Compound; Space group; Theory; Remark; Maximum local magnetic moment [μ_B]; μ0M [T]; Fermi-level spin polarization magnitude [%]
hexagonal CaCuSi; P63/mmc; DFT (r2SCAN); the magnetic order is undecided; 0.04; 0.04; 46